Computed values

| crystal | symmetry | case | theory | result |
|---|---|---|---|---|
| La3NdTe4Cl4 | Pmm2 | - | HSE06 | calculated band gap 1.09 eV |
| SnReS3Se | C2/m | - | rev-vdW-DF2 | volume 20.9 Å³ per atom |
| Sn3Pb3STe5 | Cm | -2.4% biaxial strain in the (001) plane | HSE06 | calculated smallest direct gap 0.792 eV; energy relative to the unstrained cell 7.782 meV/atom; mean in-plane stress, positive in tension -1.596 GPa |
| Hf2Pt2Co2ZnGa | P-4m2 | +0.75% uniaxial strain along [110] | PBEsol+DMFT | calculated band gap 0.00 eV |
| IrMn8 | I4/mmm | on the lattice of IrNi8 | AM05 | density of states within about 0.2 eV of the Fermi level 1.515 states/eV per atom |
| Fe3Cu4 | R3 | - | MACE-MPA-0 (machine-learned potential) | elastic constant C44 39.88 GPa; Poisson's ratio (Hill average) 0.343; longitudinal speed of sound in a polycrystal 4.868 km/s; transverse speed of sound in a polycrystal 2.381 km/s; elastic Debye temperature 348.0 K |
| Mg4CuGa | I422 | - | r2SCAN | density of states within about 0.2 eV of the Fermi level 0.341 states/eV per atom |
| ScAg3As2O8 | C2/m | +2.4% biaxial strain in the (100) plane, other dimensions held | PBEsol | mean electron mass 0.36 electron masses |
| Sc4Pt2PdCu | R-3m | - | PET-OMat-S (machine-learned potential) | energy of formation -0.94 eV per atom |
| Hf2In2C | R-3m | - | r²SCAN+SOC | density of states within about 0.2 eV of the Fermi level 0.332 states/eV per atom |
| C4H10Se | P1 | +0.5% biaxial strain in the (010) plane | HSE06+D3 | volume 9.7 Å³ per atom |
| iridium(VI) oxide (IrO3) | R-3c | -2% biaxial strain in the (11-20) plane | PBEsol | density of states within about 0.2 eV of the Fermi level 0.438 states/eV per atom; energy relative to the unstrained cell 8.824 meV/atom; mean in-plane stress, positive in tension -6.418 GPa |
| C8H24In2N2 | P21/c | on the lattice of C8H24Al2N2 | rVV10 | calculated smallest direct gap 3.918 eV |
| BaMg2Ge2 | I4/mmm | - | PBEsol | density of states within about 0.2 eV of the Fermi level 0.363 states/eV per atom |
| CsPbInCl6 | P312 | +0.75% biaxial strain in the (0001) plane | HSE06 | calculated smallest direct gap 4.879 eV; energy relative to the unstrained cell 0.357 meV/atom; mean in-plane stress, positive in tension 0.216 GPa |
| ordered InP0.5As0.5 | Pm | +1% biaxial strain in the (100) plane | r2SCAN | longest distance from P to its first shell of neighbours 2.588 Å; strain normal to the (100) plane -0.732 % |